Computed values

A C-for-Ge substitution (C_Ge) (next to 2 Ge, 2 Ta and 7 V) in hexagonal Ta₃V₇Ge₆ in P-62m (1 out of 12) was studied in r²SCAN+SOC, where its electronic DOS in a window of about ±0.4 eV centered on the Fermi energy equals 0.595 states/eV per atom.
Au4Ag2Cd3 in C2/m was studied in DFT (PBEsol), where its electronic DOS in a window of about ±0.4 eV centered on the Fermi energy equals 0.316 states/eV per atom.
Lu substituting for Sc (next to 1 Fe, 6 Sc and 7 Zn) in Sc6FeZn5 in C2/m (1 in 12) was studied in DFT (r2SCAN), where its electronic DOS in a window of about ±0.4 eV centered on the Fermi energy equals 0.609 states/eV per atom.
W substituting for Mo in Nb4MoSi3 in C2/c (1 in 4) was studied in DFT (r2SCAN), where its electronic DOS in a window of about ±0.4 eV centered on the Fermi energy equals 0.548 states/eV per atom.
AuCuSn2 in P1 was studied in DFT (r2SCAN), where its electronic DOS in a window of about ±0.4 eV centered on the Fermi energy equals 0.355 states/eV per atom.
Within r²SCAN+SOC, neutral antisite Al on the Ti sublattice (AlTi) (next to 6 Al, 1 Pt and 7 Ru) in rhombohedral Ti₂Ru₄PtAl₃ in R3m (30 atoms/cell) is found to have an electronic DOS in a window of about ±0.4 eV centered on the Fermi energy of 0.345 states/eV per atom.
Within DFT (PBEsol), Bi substituting for Sb (site 1 of 2) in Ti11Sb5 in C2 (1 in 10) is found to have an electronic DOS in a window of about ±0.4 eV centered on the Fermi energy of 1.059 states/eV per atom.
A neutral Nb vacancy (VNb) in tetragonal Mg₄NbPd₅ in P4/mmm (40 atoms/cell) was studied in rMS-RPBEl, where its electronic DOS in a window of about ±0.4 eV centered on the Fermi energy equals 0.390 states/eV per atom.
Within vdW-DF3-opt1, hexagonal Zr₃Ti₃CoSeS in P-6 is found to have an electronic DOS in a window of about ±0.4 eV centered on the Fermi energy of 0.825 states/eV per atom.
Within hybrid DFT (HSE06), a neutral Os vacancy (VOs) in trigonal HfOsP in P31m (27 atoms/cell) is found to have an electronic DOS in a window of about ±0.4 eV centered on the Fermi energy of 0.277 states/eV per atom.
Within HSEsol, Au substituting for Cu (next to 8 Al and 4 Pt) in Pt3Cu2Al3 in P4mm (1 in 8) is found to have an electronic DOS in a window of about ±0.4 eV centered on the Fermi energy of 0.277 states/eV per atom.
A Ni-for-Al substitution (NiAl) in orthorhombic PtPd₂Al in Fmmm (1 out of 8) was studied in DFT (PBEsol), where its electronic DOS in a window of about ±0.4 eV centered on the Fermi energy equals 0.772 states/eV per atom, its electron spin polarization in an energy window around EF equals -9.92 %, its net μ_spin per cell equals 1.477 μ_B and its maximum atom-resolved spin moment equals 0.833 μ_B.
Within hybrid DFT (HSE06), a neutral Si vacancy (VSi) (site 1 of 3) in rhombohedral PtNi₂Si₃ in R3m (24 atoms/cell) is found to have an electronic DOS in a window of about ±0.4 eV centered on the Fermi energy of 0.316 states/eV per atom.
Within DFT (r2SCAN), hexagonal UCoAl in P-62m (remark: doubtful) is found to have an electronic DOS in a window of about ±0.4 eV centered on the Fermi energy of 0.996 states/eV per atom, an electron spin polarization in an energy window around EF of 37.50 % and a maximum atom-resolved spin moment of 1.791 μ_B.
Within DFT (r2SCAN), a Ni-for-Cu substitution (NiCu) in cubic TmFe₄Cu₃O₁₂ in Im-3 (1 out of 6) is found to have an electronic DOS in a window of about ±0.4 eV centered on the Fermi energy of 0.444 states/eV per atom, an electron spin polarization in an energy window around EF of -34.25 %, a net μ_spin per cell of 28.86 μ_B and a maximum atom-resolved spin moment of 3.131 μ_B.
Neutral antisite Bi on the Ca sublattice (BiCa) (site 2 of 2) in rhombohedral Ca₂SnBiO₆ in R3 (30 atoms/cell) was studied in hybrid DFT (HSE06), where its electronic DOS in a window of about ±0.4 eV centered on the Fermi energy equals 0.026 states/eV per atom.
Within DFT (PBEsol), a Cl-for-O substitution (ClO) in cubic LaCr₄Cu₃O₁₂ in Im-3 (1 out of 24) is found to have an electronic DOS in a window of about ±0.4 eV centered on the Fermi energy of 0.387 states/eV per atom, an electron spin polarization in an energy window around EF of 78.25 %, a net μ_spin per cell of 13 μ_B and a maximum atom-resolved spin moment of 1.869 μ_B.
Cr2Ir9Ni in P4/mmm was studied in DFT (r2SCAN) (remark: doubtful), where its electronic DOS in a window of about ±0.4 eV centered on the Fermi energy equals 0.818 states/eV per atom, its electron spin polarization in an energy window around EF equals 19.00 % and its maximum atom-resolved spin moment equals 2.348 μ_B.
Within DFT (LDA), hexagonal vanadium diboride is found to have an electronic DOS in a window of about ±0.4 eV centered on the Fermi energy of 0.405 states/eV per atom.
Within DFT (r2SCAN), a neutral Sb vacancy (VSb) in tetragonal CuSnSb₂ in I-42d (32 atoms/cell) is found to have an electronic DOS in a window of about ±0.4 eV centered on the Fermi energy of 0.506 states/eV per atom.
Within r²SCAN+SOC, Ti3TaWC5 in R3m is found to have an electronic DOS in a window of about ±0.4 eV centered on the Fermi energy of 0.285 states/eV per atom.
Within MS2, pyrite-type iridium dioxide is found to have an electronic DOS in a window of about ±0.4 eV centered on the Fermi energy of 0.627 states/eV per atom.
Within DFT (LDA), tetragonal Ag₅ZnIn in P4/mmm is found to have an electronic DOS in a window of about ±0.4 eV centered on the Fermi energy of 0.335 states/eV per atom.
Within DFT (PBEsol), orthorhombic Mn₅Co₆Ge in Immm is found to have an electronic DOS in a window of about ±0.4 eV centered on the Fermi energy of 0.655 states/eV per atom, an electron spin polarization in an energy window around EF of 77.39 % and a maximum atom-resolved spin moment of 2.788 μ_B.